Calculations on MgW2O6 (space group Pmn21) with r²SCAN+U yield a compression modulus of 141 GPa.

Calculations on orthorhombic potassium magnesium chloride with r2SCAN yield an abs(CQ) for Mg of 0.184 MHz and a frequency of the uppermost Mg NQR line of 0.053 MHz.